Calculated properties

Compound	Symmetry	Case	Functional	Remark	Result
Al8TiHf3	No. 160	niobium incorporated on the titanium sublattice, substituted fraction x = 1/4	LDA	-	density of states within about 0.4 eV of the Fermi level 0.437 states/eV per atom
RhIn5	I4/mcm	Sn substituting for In (10-fold site), 1 in 20	HSE12	doubtful	density of states within about 0.4 eV of the Fermi level 0.327 states/eV per atom
Sn2Sc6O	No. 225	-	LDA	-	density of states within about 0.4 eV of the Fermi level 1.150 states/eV per atom
In3Al3N4As2	Cm	neutral In vacancy (site 1 of 3), 36-atom cell	HSE06	-	density of states within about 0.4 eV of the Fermi level 0.113 states/eV per atom
AlY3Mg2	No. 164	gold incorporated on the magnesium sublattice, substituted fraction x = 1/12	r2SCAN	-	density of states within about 0.4 eV of the Fermi level 0.765 states/eV per atom
NiCu2Al	P4/mmm	-	HISS	-	density of states within about 0.4 eV of the Fermi level 0.307 states/eV per atom
InPt3	No. 12	neutral vacant platinum site (site 3 of 3), calculated in a cell of 32 atoms	r2SCAN	-	density of states within about 0.4 eV of the Fermi level 0.571 states/eV per atom
Co7Zr4Ge6	No. 229	neutral vacant cobalt site (4-fold site), calculated in a cell of 34 atoms	r²SCAN+rVV10	-	density of states within about 0.4 eV of the Fermi level 0.524 states/eV per atom
TaZrHfSi6	No. 3	tungsten incorporated on the tantalum sublattice, substituted fraction x = 1/4	r2SCAN	-	density of states within about 0.4 eV of the Fermi level 0.247 states/eV per atom
L12 Pt3Ti	No. 221	manganese incorporated on the platinum sublattice, substituted fraction x = 1/24	PBEsol	-	density of states within about 0.4 eV of the Fermi level 0.605 states/eV per atom; spin polarisation near the Fermi level -22.34 %; largest spin moment on one atom 2.490 μB
Mg5CuZn4	P4/mmm	neutral O interstitial, 40-atom cell	r2SCAN	-	density of states within about 0.4 eV of the Fermi level 0.275 states/eV per atom
cubic perovskite SrFeO3	Pm-3m	In substituting for Fe, 1 in 7	r2SCAN	-	density of states within about 0.4 eV of the Fermi level 0.103 states/eV per atom; spin polarisation near the Fermi level 54.10 %; net spin moment of the cell 23 μB; largest spin moment on one atom 3.164 μB